| Crystal | System | Functional | Remark | Initial-state E$_{B}$(defective) − E$_{B}$(pristine) for Ge 2p, averaged over 3 atoms 3.1 Å from the defect center [eV] | Initial-state E$_{B}$(defective) − E$_{B}$(pristine) for Ge 2p, averaged over 2 atoms 4.0 Å from the defect center [eV] | Ge 2p initial-state CLS (binding-energy scale, perfect-crystal reference) of one atom at a distance of 4.9 Å from the defect centre [eV] | Initial-state E$_{B}$(defective) − E$_{B}$(pristine) for Ge 2p, averaged over 2 atoms 5.0 Å from the defect center [eV] |
|---|---|---|---|---|---|---|---|
| zinc blende Si$_{0.5}$Ge$_{0.5}$ | phosphorus-phosphorus pair (P$_{Ge}$–P$_{Si}$), an ordered alloy, charge 0 | DFT (r2SCAN) | such values missed their lab check; one k-point can split like atoms by about 0.3 eV | 0.20 | 0.09 | -0.09 | -0.12 |